- surface step Al(C2H5)3Cl* + NiCl* → Al(C2H5)2Cl* + Ni(C2H5)Cl* on the aluminum-terminated (10-11) face of Ni2Al3: rev-vdW-DF2 TS Al···C distance (bond cleavage) 3.05 Å, length of the forming C-Ni bond in the transition state 2.13 Å, absolute value of the transition-state imaginary frequency, frozen slab 65 cm^-1, transition-state net Bader charge of the adsorbate -3.07 e, change in forward activation energy on including zero-point energy -0.05 eV
- reaction Al(CH3)* → Al* + CH3* on Al-terminated γ-TiAl(110) precovered with 15.3 Al per nm², 1.37 nm² cell: rev-vdW-DF2 TS Al···C distance (bond cleavage) 2.22 Å, absolute value of the transition-state imaginary frequency, frozen slab 116 cm^-1, transition-state net Bader charge of the adsorbate -0.55 e, change in forward activation energy on including zero-point energy -0.04 eV
- reaction Al(C2H5)2F* → Al(C2H5)F* + C2H5* on Al-terminated D0₂₃-ZrAl3(110): rev-vdW-DF2 TS Al···C distance (bond cleavage) 2.56 Å, absolute value of the transition-state imaginary frequency, frozen slab 45 cm^-1, transition-state net Bader charge of the adsorbate -1.20 e, change in forward activation energy on including zero-point energy -0.01 eV
- reaction AlH(CH3)2* → AlH(CH3)* + CH3* on Al/Co-terminated CoAl(110) precovered with 6.6 CH3 per nm², 0.91 nm² cell: rev-vdW-DF2 (remark: the saddle has no imaginary mode on a rigid slab; the layer rearranges into a higher form than its reference, and a lower one may exist) TS Al···C distance (bond cleavage) 2.91 Å, transition-state net Bader charge of the adsorbate -0.01 e, change in forward activation energy on including zero-point energy 0.01 eV